First-principles data

[transition-state theory on rev-vdW-DF2//r²SCAN+rVV10] amorphous SiO2 surface bearing 1.4 free OH groups per square nanometer, etch step (*O)3Si(OH) + HF(g) + HF(g) → (*O)2SiF(OH) + *OH + HF(g) (HF breaking the Si-O back bond, with a second HF as the proton's relay), at the Si that starts bonded to O at 1.62, O at 1.63, O at 1.65 and O at 1.66 Å, whose 1.66 Å bond breaks, 1.45 nm² cell (remark: r2SCAN+rVV10 missed its lab check on barriers; a higher saddle may lie on the way; one patch of a glass that a learned potential made; one site of one small amorphous model; the barrier may be largely the molecule's release from another site; the surface is metastable, as it has a lower form): log10 of the rate constant of crossing the barrier in s⁻¹ (from the adsorbed state, 25 °C) = -3.0, log10 of the rate constant of crossing the barrier in s⁻¹ (from the adsorbed state, 250 °C) = 3.9
[transition-state theory on RPBE//r²SCAN+rVV10] (0001) face of β-Si3N4 bearing 6.0 NH2 and 6.0 NH per 100 Å², reaction N-H* + N-Al(NH2)2* → (N)2Al(NH2)* + NH3 (condensation; following N-H* + AlMe3 → N-AlMe2* + CH4 and then N-AlMe2* + NH3 → N-AlMe(NH2)* + CH4 and then N-AlMe(NH2)* + NH3 → N-Al(NH2)2* + CH4; the grafted Al is bonded to one N and two NH2 of the surface), 1.50 nm² cell (remark: not checked against measurements): log10 of the rate constant of crossing the barrier in s⁻¹ (100 °C) = 5.3, log10 of the rate constant of crossing the barrier in s⁻¹ (200 °C) = 6.9, log10 of the rate constant of crossing the barrier in s⁻¹ (300 °C) = 8.0, log10 of the rate constant of crossing the barrier in s⁻¹ (400 °C) = 8.7
[transition-state theory on HSE06-D3(BJ)//r²SCAN+rVV10 with a ωB97M-V cluster correction] otherwise H-covered Si(001)-2×1, reaction GeCl3* + H* → GeCl2* + HCl(g) (elimination from an adsorbed fragment; the group's Cl leaves with the other site's H) at the two atoms of one dimer (Si-GeCl3 and Si-H), 2.36 nm² cell (remark: not checked against measurements; the products lie above the transition state; the saddle may be that of another motion): log10 of the rate constant of crossing the barrier in s⁻¹ (400 °C) = -7.6, log10 of the rate constant of crossing the barrier in s⁻¹ (600 °C) = -2.6, log10 of the rate constant of crossing the barrier in s⁻¹ (800 °C) = 0.6, log10 of the rate constant of crossing the barrier in s⁻¹ (1000 °C) = 2.8